{"formula": "AuCu2Zn", "sg": "I4/mmm", "case": "(100) surface, 5.6 Å film", "xc": "DFT (PBEsol)", "surface energy per unit area [J/m²]": 1.5}
{"formula": "BiGePd", "sg": "C2/m", "case": "(001) slab, film thickness 15.0 Å", "xc": "optPBE-vdW", "remark": "doubtful: it includes the strain energy of another functional's geometry", "surface energy per unit area [J/m²]": 0.6}
{"formula": "AuRbS2Se", "sg": "C2/c", "case": "(100) slab, film thickness 12.1 Å", "xc": "rev-vdW-DF2", "remark": "doubtful: it includes the strain energy of another functional's geometry", "surface energy per unit area [J/m²]": 0.2}
{"formula": "MgScZr2", "sg": "Pmm2", "case": "(110) surface, 5.1 Å film", "xc": "TM", "remark": "doubtful: it includes the strain energy of another functional's geometry", "surface energy per unit area [J/m²]": 1.5}
{"formula": "Al2GdSi2", "sg": "P-3m1", "case": "(11-20) slab, film thickness 4.2 Å", "xc": "SevenNet-l3i5 (machine-learned potential)", "surface energy per unit area [J/m²]": 1.0}
{"formula": "Ba3Ge4Pd2", "sg": "C2/m", "case": "(110) slab, film thickness 15.9 Å", "xc": "HSE06 hybrid DFT", "remark": "doubtful: it includes the strain energy of another functional's geometry", "surface energy per unit area [J/m²]": 0.7}
{"formula": "TiTaIr2", "sg": "P4/mmm", "case": "(110) surface, 6.1 Å film", "xc": "HSE06 hybrid DFT", "remark": "doubtful: it includes the strain energy of another functional's geometry", "surface energy per unit area [J/m²]": 2.9}
{"formula": "orthorhombic nickel monogermanide", "case": "(110) slab, film thickness 4.3 Å", "xc": "optB86b-vdW", "remark": "doubtful: it includes the strain energy of another functional's geometry", "surface energy per unit area [J/m²]": 1.5}
{"formula": "Al3NiSc3Si2", "sg": "P-62m", "case": "(10-10) slab, film thickness 22.7 Å", "xc": "PET-OMat-S (machine-learned potential)", "surface energy per unit area [J/m²]": 1.4}
{"formula": "Zr2Ta3Si4", "sg": "P21/c", "case": "(010) surface, 6.8 Å film", "xc": "r²SCAN+SOC", "remark": "doubtful: it includes the strain energy of another functional's geometry", "surface energy per unit area [J/m²]": 2.7}
{"formula": "CuPd2Ta", "sg": "P4/mmm", "case": "(110) slab, film thickness 6.0 Å", "xc": "DFT (PBEsol)", "surface energy per unit area [J/m²]": 2.2}
{"formula": "NaCl-type lithium iodide", "case": "(110) slab, film thickness 8.4 Å", "xc": "DFT (PBEsol)", "surface energy per unit area [J/m²]": 0.2}